First-principles data

With PBEsol, we obtain for a single Ta adatom on Rh(110) a shortest distance to an Rh atom at the transition state of the lowest-barrier hop of 2.35 Å, an adatom height at the transition state of the easiest hop, relative to the clean surface's outermost atom of 0.97 Å, a Bader charge at the saddle point of the lowest-barrier hop of 1.10 e and an unsigned Hirshfeld spin moment of the adatom in the transition state for the easiest hop of 0.00 μ_B.
With r²SCAN+rVV10, we obtain for the reaction Y-O + NH3 → Y-NH2 + H-O of one molecule with one Y-O bond in a-Y2O3 (at one 2.44 Å bond picked as typical, with the attacked Y bonded to 6 O, and the leaving O to 4 Y at angles of 100°, 106° and 142° to the bond, with the molecule beside it, before it reacts) (remark: a learned potential made the glass; other bonds change too) a Bader charge on the attacked Y atom of 2.20 e, a Bader charge q(O) of the leaving atom of -1.47 e, a Bader charge on the N atom of the molecule of -1.50 e and a net Bader charge on the transferring H of 0.45 e.
With HSE06, we obtain for N(O) in ordered Hf0.5Zr0.5O2 (No. 7) (on the O sublattice with 2 Hf and 2 Zr neighbours, average bond length 2.19 Å, total magnetization 1 μB for q = +6 and 0 μB for q = +5) (remark: it has rearranged away from the named sites; one charge is never the lowest (negative U); an unsure charge correction; a lower structure may be missing; the host itself traps this carrier about as well) a (6+/5+) CTL above the VBM of 0.07 eV and a (6+/5+) CTL below the CBM of 5.55 eV.
Calculations on elementary dissociation Al(N(CH3)2)2* → Al(N(CH3)2)* + N(CH3)2* on NiAl(100) terminated by Al with harmonic transition-state theory on optB88-vdW//rev-vdW-DF2 (remark: the same calculation in rev-vdW-DF2 missed its lab check on barriers) yield a 200 °C forward rate constant, log10(k/s⁻¹) of 5.0, a 300 °C forward rate constant, log10(k/s⁻¹) of 6.5, a 400 °C forward rate constant, log10(k/s⁻¹) of 7.5 and a log10 of the reverse rate constant in s⁻¹ at 300 °C, per site at unit coverages of 4.8.
With r²SCAN+rVV10, we obtain for a gain peak (mostly the scissor of NH2 bonded to N and Ru) in the infrared difference spectrum (after less before, reacting groups only, field normal to the surface, 20 cm-1 line width) of the step O-Ru(EtCp)* + N2H4 → O-Ru(NHNH2)* + EtCpH (earlier: Ru(EtCp)(dmpd) binds at O-H and loses dmpd as Hdmpd; dmpd = 2,4-dimethylpentadienyl) on α-cristobalite SiO2(101) surface with 4.9 single silanol groups per nm² (A_cell = 1.6 nm²) (remark: not checked against measurements; the product may have lower forms) a per-cell gain in infrared absorption intensity, given as that of one equally tall line of 2.1 km/mol.
Calculations on an O atom (bonded to 2 In and 2 Zn; 3.25 Å from the defect) at an O vacancy (charge +2; the missing O was bonded to 2 In and 2 Zn; nearest metals In at 2.1 Å, In at 2.2 Å, Zn at 2.4 Å, Zn at 2.7 Å and Zn at 3.3 Å) in indium zinc oxide (amorphous, 1 In per 1 Zn) with r2SCAN (remark: such values missed their lab check; a learned potential made the glass) yield a C_Q(¹⁷O) of -2.16 MHz and a η (EFG) of 0.33.
Calculations on Cd(Ga) in monoclinic Ga2O3 (octahedral Ga site, -1 charge state) with PBEsol yield an on-site spring constant k_min of cadmium in the most compliant direction of 8.6 eV/Å², an intermediate principal value of the onsite force-constant tensor Φii of the cadmium atom of 14.8 eV/Å² and an on-site force constant of Cd along the stiffest direction of 16.4 eV/Å².
Calculations on an In atom (bonded to 6 O; 3.48 Å from the defect) at an O vacancy (charge +2; the missing O was bonded to 2 In and 1 Ga; nearest metals In at 2.0 Å, In at 2.1 Å, Ga at 2.4 Å, In at 2.9 Å and Ga at 3.4 Å) in indium gallium oxide (amorphous, 2 In per 1 Ga) with LAK on r²SCAN geometries (remark: such values missed their lab check, which had only other elements; a learned potential made the glass; includes a lasting rearrangement of the glass) yield a ¹¹⁵In C_Q of -162 MHz.
Calculations on Al(N) in wurtzite AlN (No. 186) (spin magnetic moments of 1 and 0 μB in charge states +3 and +2, respectively, metastable in charge state +2) with DD-r²SCAN (remark: one charge is never the lowest (negative U)) yield a (3+/2+) CTL above the VBM of 3.11 eV and a (3+/2+) CTL below the CBM of 3.54 eV.
Calculations on a Si atom (bonded to 3 H and N) of intact adsorbed SiH3(NMe2) on Ir(111), with a quarter layer of O in fcc hollows (2×2) (coverage 0.98 per nm²) with r²SCAN ΔSCF on r²SCAN+rVV10 geometries (remark: not checked against measurements; at best metastable, as a reacted form is lower) yield a core-level Si 2p3/2 binding-energy shift (relative to Si bonded to 3 H and N in gaseous SiH3(NMe2), after adding the adsorbate-free surface's work function) of -0.39 eV, an initial-state part of the Si 2p3/2 shift (relative to Si bonded to 3 H and N in gaseous SiH3(NMe2), after adding the adsorbate-free surface's work function) of 1.73 eV and a final-state (screening) part of the Si 2p3/2 shift (relative to Si bonded to 3 H and N in gaseous SiH3(NMe2), after adding the adsorbate-free surface's work function) of -2.12 eV.
With r2SCAN, we obtain for an O atom (bonded to 1 In and 2 Ga; 3.18 Å from the defect) at an O vacancy holding one H (charge +1; as H on metal; the missing O was bonded to 1 In and 2 Zn; nearest metals Zn at 1.9 Å, Zn at 2.0 Å, In at 2.1 Å, In at 3.3 Å and Ga at 3.4 Å) in a-InGaZnO (In:Ga:Zn = 3:1:2) (remark: not checked against measurements; a learned potential made the glass; without the cell's charged background, about 0.2 eV higher per unit of positive charge; with the core hole its sign may differ) an initial-state O 1s core-level binding energy shift relative to the O average in the defect-free film of 0.83 eV and an O 1s BE shift (initial state only, same atom, defective minus pristine) of 0.09 eV.
With optB88-vdW//rev-vdW-DF2, we obtain for Cl loss from SiCl4* to form SiCl3* and Cl* on the Si-terminated (111) facet of C54-type TiSi2 already bearing 5.9 I adatoms per nm² (lateral cell area: 1.36 nm²) (remark: the same calculation in rev-vdW-DF2 missed its lab check on clean surfaces' barriers; the layer has a lower arrangement that the search missed; the barrier may be too high, as the path starts above the reactants' lowest state; the layer rearranges into a higher form than its reference, and a lower one may exist; DFT didn't follow the whole path) an ETS − EIS, with the adsorbed reactant as initial state of 1.87 eV, an apparent activation energy relative to the gas-phase reactant of 1.32 eV and an ETS(covered) − ETS(clean), both relative to the gas phase of 1.15 eV.
Calculations on a C atom (in CO; bonded to O, and to 3 Cu of the surface) of the adsorbed product of the step CCTBA → CO* + C11H10Co2O5* (CCTBA dissociates at its Co-C bond) on bare Cu(111) (coverage 1.14 per nm²) with r²SCAN on r²SCAN+rVV10 geometries (remark: the product may have lower forms) yield a ground-state QTAIM charge of C of 0.71 e, a C Bader charge (core-hole state, incl. hole charge) of 0.01 e and a ΔN_Bader of the adsorbate (core-hole state minus ground state, overestimates charge transfer) of 1.18.
With HSE06-D3(BJ)//r²SCAN+rVV10, we obtain for the reaction Co(NMe3)* + 2 Cl* → CoCl2(NMe3)(g) at the added Co atom (originally bonded to 4 Cl) on (10-14) surface of CoCl2 with one extra CoCl2 unit (A = 1.49 nm² per surface cell) (remark: not checked against measurements) an E_des of the etch product of 2.10 eV.
Calculations on amorphous SiOₓ (x = 1.75) containing one interstitial Ir atom (defect charge 0, energetically preferred site of each cell, arithmetic mean over cells) with DD-PBE0 on r²SCAN geometries (remark: not checked against measurements; the glass is a bond-switching model) yield an incorporation energy relative to an isolated Ir atom of -3.15 eV.
With harmonic transition-state theory on optB88-vdW//rev-vdW-DF2, we obtain for the reaction HF* → F* + H* on Si-terminated Mo3Si(110) precovered with 17.7 F per nm² (1.35 nm² cell) (remark: the same calculation in rev-vdW-DF2 missed its lab check on clean surfaces' barriers; the barrier may be too high, as the path starts above the reactants' lowest state; the surface itself rearranges; the layer rearranges into a higher form than its reference, and a lower one may exist) a decadic logarithm of the reactive sticking coefficient at 300 °C in the absence of blocking by the layer of -18.0.
Calculations on Ta on Sn's site next to Zn on Sn's site in rutile SnO2 (P42/mnm) (charge +1, spin 1, about C1 symmetry, nucleus: Zn with 4 O at 1.94 to 2.22 Å, part of the defect, 2.31 Å from the atom with the most spin) with r²SCAN on HSE06 geometries (remark: the isotropic part lacks core polarization) yield an isotropic hyperfine coupling constant of ⁶⁷Zn of -8.69 MHz and a ⁶⁷Zn anisotropic hyperfine constant b (A∥ = a + 2b) of 0.80 MHz.
Calculations on a Ga atom (neighbours O at 1.82, 1.83 and 1.87 Å; H at 1.65 Å; nearest metal Ga at 3.07 Å; 1.65 Å from the defect) at interstitial H (charge -1; as H on metal; nearest metals Ga at 1.7 Å, In at 2.1 Å, Zn at 3.5 Å, Ga at 3.6 Å and Ga at 3.8 Å) in a-InGaZnO (In:Ga:Zn = 1:2:1) with LAK on r²SCAN geometries (remark: such values missed their lab check; a learned potential made the glass; usually not the lowest form at this charge; includes a lasting rearrangement of the glass) yield a gallium-71 quadrupolar coupling C_Q of 3.8 MHz and a η (EFG) of 0.57.
With optB88-vdW//rev-vdW-DF2, we obtain for the reaction Ru(C6H6)(chd)* → Ru(chd)* + C6H6* on Al-terminated RuAl(100) precovered with 14.9 Al per nm² (1.61 nm² cell, chd: 1,3-cyclohexadiene) (remark: the same calculation in rev-vdW-DF2 missed its lab check on clean surfaces' barriers; the barrier may be too high, as the path starts above the reactants' lowest state; the layer is metastable; DFT didn't follow the whole path) an ETS − EIS, with the adsorbed reactant as initial state of 1.55 eV and an apparent activation energy relative to the gas-phase reactant of 0.58 eV.
Calculations on an O atom (bonded to 3 Ga at 1.85 to 1.91 Å) (the lower in coupling of 2 such) in gallium zinc oxide (amorphous, 5 Ga per 1 Zn) (pristine, quenched model 6) with HSE06 on r²SCAN geometries (remark: such values missed their lab check; a learned potential made the glass) yield a C_Q(¹⁷O) of 5.93 MHz.
Calculations on a Ga atom (with a share of the trapped electrons; neighbours O at 1.89, 1.91 and 1.95 Å; nearest metal In at 2.66 Å; 1.62 Å from the defect) at an O vacancy holding one H (charge -1; as H on metal; the missing O was bonded to 3 In and 1 Ga; nearest metals Ga at 1.6 Å, In at 1.8 Å, In at 2.3 Å, In at 2.7 Å and In at 3.4 Å) in amorphous In-Ga-Zn oxide (In:Ga:Zn = 3:1:1) with r2SCAN (remark: such values missed their lab check; a learned potential made the glass; metals trap two of the electrons, and in HSE06 such forms are almost never as stable as charge +1) yield a gallium-71 quadrupolar coupling C_Q of -19.8 MHz and a η (EFG) of 0.87.
With DD-PBE0 + transition-state theory with r²SCAN prefactors, we obtain for interstitial H in amorphous InGaZnO4 of low density (5.53 g/cm³) (168-atom sample no. 6) (remark: a learned potential made the glass; the activation energy is too high, to judge by measurements) a log10 diffusion coefficient (cm²/s) of the defect with charge +1 at T = 100 °C of -19.3, a log10 diffusion coefficient (cm²/s) of the defect with charge +1 at T = 200 °C of -15.9 and a log10 diffusion coefficient (cm²/s) of the defect with charge +1 at T = 400 °C of -12.0.
Calculations on the reaction CH2C* → CHC* + H* on Ni/Si-terminated NiSi(010) (axes b < a < c) with r²SCAN+rVV10//rev-vdW-DF2 (remark: not checked against measurements) yield a reaction energy at infinite separation of the adsorbed species of 0.62 eV.
Calculations on the Si dangling bond backed by Si_2O, with added SH, in the interface region of HfO2 on a Si(001) substrate (0.6 Å from the bottom HfO2/Si(001) interface (interface 2), on the Si side) with r2SCAN (remark: one site in one model; the site was built around H, so may be tight; a lower structure may be missing; the passivant also bonds to other atoms; not checked against measurements) yield a free-radical SH binding energy (positive for binding), total charge 0 unchanged of 3.33 eV, an energy released on binding a free SH radical, EF at the VBM of Si of 3.33 eV, a binding energy relative to an isolated SH radical (positive if bound), EF at the middle of the Si gap of 3.33 eV and a SH binding energy vs. the free radical, positive when bound, EF at the Si CBM of 3.32 eV.
Calculations on low-k OSG Si-C scission by F⁻(aq) with NH4⁺(aq) (cluster model Si(OH)F2-CH3) (associative mechanism, 3 additional explicit waters, preformed etchant complex at 1 mol/L) with ωB97M-V/C-PCM//B3LYP-D4 (remark: this method missed its lab check) yield a ΔG‡ at 25 °C (maximum rise in G from the reactants or any prior minimum) of 149.3 kJ/mol and a log10(k_Eyring/s⁻¹) per bond at 25 °C with 1 mol/L pre-associated etchant of -13.4.
With r2SCAN, we obtain for amorphous Ru37Ta37N26 with one added Pt atom (relaxed from the largest voids, site-averaged) (remark: not checked against measurements; a learned potential made the glass) a solution energy with respect to elemental bulk Pt of 0.25 eV.
Calculations on near-interfacial nitrogen vacancy in the SiO2/GaN(1-100) system (1.8 Å from interface 2 on the GaN side, site with 4 Ga neighbors) with r2SCAN (remark: one site in one model; shallow levels aren't counted; the defect moves or rebonds away from this site; a charge may be bound only by the small cell) yield a lowest-energy charge state with the Fermi level at the GaN valence band edge of 3 e and a stable charge q at the GaN conduction-band edge Fermi level position of 1 e.
Calculations on a B(Mg)-Ti(Mg) pair in rock-salt MgO (charge +3, Cs symmetry, local vibrational mode: the 2nd highest of 4) with r2SCAN (remark: its lab check passed, but had no case like this) yield a harmonic frequency of 1146 cm⁻¹, an ω_harm (defect B: ¹¹B → ¹⁰B) of 1187 cm⁻¹ and a ¹⁸O-labelled mode wavenumber in the harmonic approximation (label replacing one ¹⁶O at 1.41 Å from the B of the defect) of 1137 cm⁻¹.
Calculations on a Si dangling bond (backed by two Si and one Ge, a model of the Pb1 centre) near the interface of SiO2 on Si0.75Ge0.25(001) with the in-plane lattice parameter of the Si0.75Ge0.25 fixed to that of Si (1.0 Å into the Si0.75Ge0.25 from interface 1, total charge 0, reaction: Si-F + H2O → Si-OH + HF) with RPBE + transition-state theory with a kT/h prefactor (remark: one path at one site in one model; a higher saddle may be missing; not checked against measurements) yield a log10(k_forward [s⁻¹]), ZPE included, at 125 °C of -5.4, a log10(k_forward [s⁻¹]), ZPE included, at 400 °C of 2.3, a log10(k_reverse [s⁻¹]) at 125 °C, incl. ZPE of -1.6 and a log10(k_reverse [s⁻¹]) at 400 °C, incl. ZPE of 4.5.
Calculations on the etch step (*Ge)GeBr3 + Br(g) → *Ge• + GeBr4(g) (Br• breaking the last Ge-Ge back bond; once the site has reacted with 2 HBr) on Ge(111) with one H bonded to every outermost Ge atom (A = 1.25 nm² per surface cell) with HSE06-D3(BJ)//r²SCAN+rVV10 (remark: not checked against measurements; its electronic state is in doubt; without the halogen atom's spin-orbit coupling) yield an E(adsorbed products) − E(separated reactants) of -1.83 eV.
With HSE06 ΔSCF on r²SCAN+rVV10 geometries, we obtain for a C atom (in C2H6In; bonded to 3 H and In; one of 2 alike) of the adsorbed product of the step O-H* + InMe3 → O-InMe2* + CH4 on OH/H-terminated GaAs(110) (one OH on each top-layer Ga, one H on each top-layer As) (surface coverage 0.74 nm⁻²) (remark: not checked against measurements; the surface is metastable, as it has a lower form; the product may have lower forms) a C 1s core-level shift relative to C bonded to 3 H and In in gas-phase InMe3 of -1.12 eV.
Calculations on an O vacancy with added H and OH near the interface of SiO2 on Si(001) (model 3) (distance from interface 1 into the amorphous SiO2: 1.8 Å) with r2SCAN (remark: one site in one model; a lower structure may be missing; its depth differs with its charge; not checked against measurements) yield a ΔE_rxn for passivation against H2 and O2 molecules at a mid-gap EF of Si (negative exothermic) of -4.28 eV and a passivation reaction energy (negative if exothermic) from H2O (Fermi level at mid-gap of Si) of -1.79 eV.